Crystal, Space group, Case, Functional, Remark, Result
Sr₃NF₃, P2₁/m, -, HSE06, -, calculated band gap 2.64 eV
Mg2GaGe, C2, -, BEEF-vdW, -, density of states within about 0.4 eV of the Fermi level 0.232 states/eV per atom
Sc₂YAl₂N₅, R3m, +3% isotropic strain within the (0001) plane, HSE06, -, strain normal to the (0001) plane -1.093 %
Sr₂BN₂H, R3̄m, -, PBEsol, -, shear modulus (Hill average) 14.13 GPa; Young's modulus (Hill average) 38.00 GPa; elastic constant C11 77.47 GPa; elastic constant C12 43.63 GPa; elastic constant C13 25.55 GPa
WPt, Pmma, lattice fixed to that of VPt, PBEsol, -, mean Fermi velocity 4.272 10⁵ m/s
AlPTe₃Se, P1, -, r²SCANh, -, volume 32.4 Å³ per atom
VMo2, I4/mmm, -, r2SCAN, without LO-TO splitting, highest zone-center phonon 305 cm⁻¹
barium zincate (BaZnO₂), Cmcm, -, r²SCAN+rVV10, -, formation energy -2.32 eV per atom